[DFT (r2SCAN)] V6GeP (space group Pm-3, no. 200): mean Bader charge (V) = 0.51 e, mean Bader charge (Ge) = -1.42 e, mean Bader charge (P) = -1.64 e
[DFT (r2SCAN)] Li5ReN4 (lithium rhenium nitride) (space group Pmmn, no. 59): elastic constant (C44) = 60.6 GPa, elastic constant (C55) = 36.6 GPa, elastic constant (C66) = 52.8 GPa
[DFT (r2SCAN)] VMoRh6 (space group P4/mmm): reflectance (450 nm) = 74 %, reflectance (550 nm) = 76 %, reflectance (633 nm) = 72 %, reflectance (650 nm) = 71 %
[DFT (r2SCAN)] intermetallic Pd4AgAu (space group Cmmm, no. 65): plasma frequency = 5.15 eV, rms Fermi velocity = 4.04 ×10⁵ m/s, resistivity times mean free path = 9.54 ×10⁻¹⁶ Ω m², lowest plasma frequency = 4.78 eV, highest plasma frequency = 5.34 eV, resistivity times mean free path along best axis = 8.53 ×10⁻¹⁶ Ω m²
[r2SCAN+rVV10] NaInBr3 (sodium indium bromide) (space group R3, no. 146): mean Bader basin volume (Na) = 9.7 Å³, mean Bader basin volume (In) = 23.1 Å³, mean Bader basin volume (Br) = 40.5 Å³
[DFT (r2SCAN)] ordered Ba0.5Sr1.5PdO2F2 (space group P4mm, no. 99): hydrostatic bulk modulus = 93.4 GPa
[DFT (r2SCAN)] Cs4H5Se3O16As (space group P21, no. 4): electron mass (along b) = 0.58 m_e, electron mass (at 12° from [10−1]) = 0.59 m_e, electron mass (at 25° from [101]) = 0.67 m_e
[r2SCAN+rVV10] Cs2CaHgCl6 (cesium calcium mercury chloride) (space group Fm-3m, no. 225): formation energy = -2.08 eV per atom